Calculated properties

When NiMn$_{2}$Fe$_{3}$P$_{6}$O$_{24}$ (P1, No. 1) is calculated with r2SCAN+U, the band-gap shift per unit pressure is 27.9 meV/GPa, the theoretical slope of E$_{g}$ versus the natural logarithm of volume is -3.13 eV, the theoretical volume deformation potential of the minimum direct band gap is -2.59 eV, the volume dependence of the magnetic moment, ∂ln m/∂ln V is 0.38 and the bulk modulus under hydrostatic loading is 112 GPa.
We ran r2SCAN+rVV10 on C$_{9}$H$_{8}$N$_{4}$ (P4$_{2}$/n, No. 86) and found that its band-gap shift per unit pressure is -223 meV/GPa, its theoretical slope of E$_{g}$ versus the natural logarithm of volume is 2.42 eV, its theoretical volume deformation potential of the minimum direct band gap is 2.42 eV and its bulk modulus under hydrostatic loading is 10.8 GPa.
When Y$_{2}$SrS$_{4}$ (Pnma, No. 62) is calculated with DFT-r2SCAN, the band-gap shift per unit pressure is -47.6 meV/GPa, the theoretical slope of E$_{g}$ versus the natural logarithm of volume is 2.97 eV, the theoretical volume deformation potential of the minimum direct band gap is 2.97 eV and the bulk modulus under hydrostatic loading is 62.3 GPa.
When MnSb2Se4 (C2/m) is calculated with r2SCAN+rVV10, the band-gap shift per unit pressure is -66.3 meV/GPa, the theoretical slope of E$_{g}$ versus the natural logarithm of volume is 1.67 eV, the theoretical volume deformation potential of the minimum direct band gap is 0.35 eV, the volume dependence of the magnetic moment, ∂ln m/∂ln V is 0.04 and the bulk modulus under hydrostatic loading is 25.2 GPa.
When B4C (R-3m) is measured, the bulk modulus is 247 GPa. We ran DFT-r2SCAN on rhombohedral tetraboron carbide (R$\bar{3}$m, No. 166) and found that its band-gap shift per unit pressure is -1.3 meV/GPa, its theoretical slope of E$_{g}$ versus the natural logarithm of volume is 0.29 eV, its theoretical volume deformation potential of the minimum direct band gap is 0.63 eV and its bulk modulus under hydrostatic loading is 234 GPa.
When CsK<sub>3</sub>ZnSb<sub>2</sub> (#194) is calculated with r2SCAN+rVV10, the band-gap shift per unit pressure is 103 meV/GPa, the theoretical slope of E$_{g}$ versus the natural logarithm of volume is -1.53 eV, the theoretical volume deformation potential of the minimum direct band gap is -2.49 eV and the bulk modulus under hydrostatic loading is 14.9 GPa.
We ran r2SCAN+rVV10 on Pt$_{2}$KSe$_{3}$ (R$\bar{3}$m, No. 166) and found that its band-gap shift per unit pressure is -74.2 meV/GPa, its theoretical slope of E$_{g}$ versus the natural logarithm of volume is 2.27 eV, its theoretical volume deformation potential of the minimum direct band gap is 2.27 eV and its bulk modulus under hydrostatic loading is 30.6 GPa.
We ran DFT-r2SCAN on double perovskite Ba$_{2}$NaIO$_{6}$ and found that its band-gap shift per unit pressure is 52.1 meV/GPa, its theoretical slope of E$_{g}$ versus the natural logarithm of volume is -4.57 eV, its theoretical volume deformation potential of the minimum direct band gap is -4.57 eV and its bulk modulus under hydrostatic loading is 87.7 GPa.